Calculations on ScIn3S6 (R3) with r2SCAN yield a largest linear electro-optic coefficient of 1.32 pm/V, a largest product of the cubed refractive index and the Pockels coefficient of 28.6 pm/V and a maximum electro-optic figure of merit n³r/ε (ε along the field) of 1.55 pm/V.

Calculations on half-Heusler TiPtGe (F-43m) with r2SCAN yield a largest linear electro-optic coefficient of 0.55 pm/V, a largest product of the cubed refractive index and the Pockels coefficient of 40.4 pm/V, a maximum electro-optic figure of merit n³r/ε (ε along the field) of 1.80 pm/V and a refraction index of 4.177.

With r2SCAN, we obtain for Ti3SnO8 (P2) a largest linear electro-optic coefficient of 8.89 pm/V, a largest product of the cubed refractive index and the Pockels coefficient of 121 pm/V and a maximum electro-optic figure of merit n³r/ε (ε along the field) of 3.47 pm/V.

Calculations on Zn4B6O12Se (I-43m) with r2SCAN yield a largest linear electro-optic coefficient of 0.46 pm/V, a largest product of the cubed refractive index and the Pockels coefficient of 2.83 pm/V, a maximum electro-optic figure of merit n³r/ε (ε along the field) of 0.37 pm/V and a refraction index of 1.829.

With r²SCAN and r²SCAN+rVV10, we obtain for BaSrTeS (R3m) a largest linear electro-optic coefficient of 0.71 pm/V, a largest product of the cubed refractive index and the Pockels coefficient of 8.01 pm/V and a maximum electro-optic figure of merit n³r/ε (ε along the field) of 0.70 pm/V.

With r2SCAN, we obtain for Na2AgAs (Cmcm) a largest linear electro-optic coefficient of 0.00 pm/V, a largest product of the cubed refractive index and the Pockels coefficient of 0.00 pm/V and a maximum electro-optic figure of merit n³r/ε (ε along the field) of 0.00 pm/V.

Calculations on BaSr2MoN4 (Pmn21) with r2SCAN yield a largest linear electro-optic coefficient of 6.58 pm/V, a largest product of the cubed refractive index and the Pockels coefficient of 74.5 pm/V and a maximum electro-optic figure of merit n³r/ε (ε along the field) of 5.48 pm/V.

With r2SCAN, we obtain for Rb2LiAsO4 (Cmc21) a largest linear electro-optic coefficient of 1.80 pm/V, a largest product of the cubed refractive index and the Pockels coefficient of 7.36 pm/V and a maximum electro-optic figure of merit n³r/ε (ε along the field) of 1.05 pm/V.

Calculations on LiTlHPO3 (C2) with r²SCAN and r²SCAN+rVV10 yield a largest linear electro-optic coefficient of 4.81 pm/V, a largest product of the cubed refractive index and the Pockels coefficient of 29.4 pm/V and a maximum electro-optic figure of merit n³r/ε (ε along the field) of 2.16 pm/V.

Calculations on Cu3PS4 (I-42m) with r2SCAN yield a largest linear electro-optic coefficient of 1.58 pm/V, a largest product of the cubed refractive index and the Pockels coefficient of 43.4 pm/V and a maximum electro-optic figure of merit n³r/ε (ε along the field) of 4.04 pm/V.

Calculations on GeSiO4 (I-4) with r2SCAN yield a largest linear electro-optic coefficient of 1.72 pm/V, a largest product of the cubed refractive index and the Pockels coefficient of 6.30 pm/V and a maximum electro-optic figure of merit n³r/ε (ε along the field) of 1.48 pm/V.

With r2SCAN, we obtain for Ca4SmO(BO3)3 (Cm) a largest linear electro-optic coefficient of 2.36 pm/V, a largest product of the cubed refractive index and the Pockels coefficient of 12.7 pm/V and a maximum electro-optic figure of merit n³r/ε (ε along the field) of 1.19 pm/V.

With r2SCAN, we obtain for Sr3C3Te (P-6m2) a largest linear electro-optic coefficient of 2.54 pm/V, a largest product of the cubed refractive index and the Pockels coefficient of 26.5 pm/V and a maximum electro-optic figure of merit n³r/ε (ε along the field) of 2.03 pm/V.

With r2SCAN, we obtain for NbP2S8 (P-4n2) a largest linear electro-optic coefficient of 0.97 pm/V, a largest product of the cubed refractive index and the Pockels coefficient of 9.79 pm/V and a maximum electro-optic figure of merit n³r/ε (ε along the field) of 1.63 pm/V.

With r2SCAN, we obtain for CaBi2ZrO6 (R3) a largest linear electro-optic coefficient of 19.0 pm/V, a largest product of the cubed refractive index and the Pockels coefficient of 216 pm/V and a maximum electro-optic figure of merit n³r/ε (ε along the field) of 7.56 pm/V.

With r2SCAN, we obtain for NaTlF4 (P3121) a largest linear electro-optic coefficient of 0.09 pm/V, a largest product of the cubed refractive index and the Pockels coefficient of 0.39 pm/V and a maximum electro-optic figure of merit n³r/ε (ε along the field) of 0.05 pm/V.

With r2SCAN, we obtain for Cu2CdGeS4 (I-42m) a largest linear electro-optic coefficient of 4.40 pm/V, a largest product of the cubed refractive index and the Pockels coefficient of 103 pm/V and a maximum electro-optic figure of merit n³r/ε (ε along the field) of 9.45 pm/V.

With r2SCAN, we obtain for InS (R3m) a largest linear electro-optic coefficient of 20.1 pm/V, a largest product of the cubed refractive index and the Pockels coefficient of 740 pm/V and a maximum electro-optic figure of merit n³r/ε (ε along the field) of 18.8 pm/V.

With r2SCAN, we obtain for AgGaSeS (Cc) a largest linear electro-optic coefficient of 4.42 pm/V, a largest product of the cubed refractive index and the Pockels coefficient of 83.6 pm/V and a maximum electro-optic figure of merit n³r/ε (ε along the field) of 8.37 pm/V.

Calculations on MgAl2Se4 (I-42m) with r²SCAN and r²SCAN+rVV10 yield a largest linear electro-optic coefficient of 0.81 pm/V, a largest product of the cubed refractive index and the Pockels coefficient of 9.11 pm/V and a maximum electro-optic figure of merit n³r/ε (ε along the field) of 1.26 pm/V.

With r2SCAN, we obtain for Ca2SiB2O7 (P-421m) a largest linear electro-optic coefficient of 0.44 pm/V, a largest product of the cubed refractive index and the Pockels coefficient of 2.27 pm/V and a maximum electro-optic figure of merit n³r/ε (ε along the field) of 0.25 pm/V.

Calculations on argyrodite Li6O(PO4)Br with r2SCAN yield a largest linear electro-optic coefficient of 1.87 pm/V, a largest product of the cubed refractive index and the Pockels coefficient of 8.44 pm/V, a maximum electro-optic figure of merit n³r/ε (ε along the field) of 0.90 pm/V and a refraction index of 1.653.

With r2SCAN, we obtain for NaSm3SiS7 (P63) a largest linear electro-optic coefficient of 1.48 pm/V, a largest product of the cubed refractive index and the Pockels coefficient of 23.8 pm/V and a maximum electro-optic figure of merit n³r/ε (ε along the field) of 1.33 pm/V.

With r²SCAN and r²SCAN+rVV10, we obtain for GaAlSb2 (I-42d) a largest linear electro-optic coefficient of 3.46 pm/V, a largest product of the cubed refractive index and the Pockels coefficient of 147 pm/V and a maximum electro-optic figure of merit n³r/ε (ε along the field) of 10.9 pm/V.

With r²SCAN and r²SCAN+rVV10, we obtain for HgGeS (P3m1) a largest linear electro-optic coefficient of 3.83 pm/V, a largest product of the cubed refractive index and the Pockels coefficient of 152 pm/V and a maximum electro-optic figure of merit n³r/ε (ε along the field) of 10.3 pm/V.

With r2SCAN, we obtain for RbGeB3O7 (Pna21) a largest linear electro-optic coefficient of 1.49 pm/V, a largest product of the cubed refractive index and the Pockels coefficient of 6.01 pm/V and a maximum electro-optic figure of merit n³r/ε (ε along the field) of 1.14 pm/V.

With r2SCAN, we obtain for CdZn4Se5 (I-4m2) a largest linear electro-optic coefficient of 3.30 pm/V, a largest product of the cubed refractive index and the Pockels coefficient of 54.3 pm/V and a maximum electro-optic figure of merit n³r/ε (ε along the field) of 5.59 pm/V.

With r2SCAN, we obtain for TeOF2 (P21) a largest linear electro-optic coefficient of 14.1 pm/V, a largest product of the cubed refractive index and the Pockels coefficient of 72.9 pm/V and a maximum electro-optic figure of merit n³r/ε (ε along the field) of 5.61 pm/V.

Calculations on Zn2TeSe (Cm) with r²SCAN and r²SCAN+rVV10 yield a largest linear electro-optic coefficient of 3.41 pm/V, a largest product of the cubed refractive index and the Pockels coefficient of 66.0 pm/V and a maximum electro-optic figure of merit n³r/ε (ε along the field) of 6.62 pm/V.

Calculations on SrWN3 (P1) with r2SCAN yield a largest linear electro-optic coefficient of 13.5 pm/V, a largest product of the cubed refractive index and the Pockels coefficient of 293 pm/V and a maximum electro-optic figure of merit n³r/ε (ε along the field) of 17.7 pm/V.

With r2SCAN, we obtain for monoclinic SrAl2O4 a largest linear electro-optic coefficient of 1.04 pm/V, a largest product of the cubed refractive index and the Pockels coefficient of 4.76 pm/V and a maximum electro-optic figure of merit n³r/ε (ε along the field) of 0.55 pm/V.

Calculations on InNbB2O6 (Pmn21) with r2SCAN yield a largest linear electro-optic coefficient of 12.8 pm/V, a largest product of the cubed refractive index and the Pockels coefficient of 100 pm/V and a maximum electro-optic figure of merit n³r/ε (ε along the field) of 3.25 pm/V.